Simulation summary

1. GaBN<sub>2</sub> (space group P-62m, no. 189): r²SCAN+rVV10 mass per unit volume 4.014 g cm⁻³, ⟨d<sub>NN</sub>⟩ 1.559 Å, unit-cell parameter a 4.928 Å, unit-cell parameter c 6.407 Å, avg. NN distance at the Ga site (3 neighbors) 1.819 Å
2. Fe<sub>2</sub>Si (diiron silicide) (space group P6<sub>3</sub>/mmc, no. 194): PBEsol mass per unit volume 7.153 g cm⁻³, ⟨d<sub>NN</sub>⟩ 2.321 Å, unit-cell parameter a 3.951 Å, unit-cell parameter c 4.801 Å, avg. NN distance at the Si site (11 neighbors) 2.464 Å [experiment: Fe2Si (phase not stated): density 7 g/cm³]
3. Sc2AlN3 (space group C2/m), C2/m order with 39% unlike pairs: PBEsol mass per unit volume 4.281 g cm⁻³, ⟨d<sub>NN</sub>⟩ 2.116 Å, unit-cell parameter a 10.20 Å, lattice parameter b 3.080 Å, unit-cell parameter c 8.680 Å, β angle of the conventional unit cell 115.3 deg
4. B1 germanium carbide: r²SCAN mass per unit volume 6.862 g cm⁻³, ⟨d<sub>NN</sub>⟩ 2.172 Å, unit-cell parameter a 4.343 Å, d<sub>min</sub>(Ge–any atom) 2.172 Å
5. Ge<sub>3</sub>Ti<sub>5</sub>C<sub>5</sub>Sn<sub>3</sub> (space group P3m1, no. 156): rev-vdW-DF2 mass per unit volume 5.220 g cm⁻³, ⟨d<sub>NN</sub>⟩ 2.190 Å, unit-cell parameter a 3.359 Å, unit-cell parameter c 28.44 Å, Ti-site bond distance averaged over the first neighbor shell 2.191 Å
6. WReS<sub>2</sub>Te<sub>2</sub> (space group P-6m2, no. 187): PBE+D3(BJ) mass per unit volume 9.577 g cm⁻³, ⟨d<sub>NN</sub>⟩ 2.569 Å, unit-cell parameter a 3.242 Å, unit-cell parameter c 13.13 Å, avg. NN distance at the W site (6 neighbors) 2.428 Å
7. BaScGeH (space group P-6m2, no. 187): PBEsol mass per unit volume 4.861 g cm⁻³, ⟨d<sub>NN</sub>⟩ 2.501 Å, unit-cell parameter a 4.690 Å, unit-cell parameter c 4.590 Å, Sc-site bond distance averaged over the first neighbor shell 2.295 Å
8. FeSbSe<sub>4</sub> (space group P-6m2, no. 187): rev-vdW-DF2 mass per unit volume 6.127 g cm⁻³, ⟨d<sub>NN</sub>⟩ 2.640 Å, unit-cell parameter a 3.564 Å, unit-cell parameter c 12.16 Å, avg. NN distance at the Sb site (6 neighbors) 2.809 Å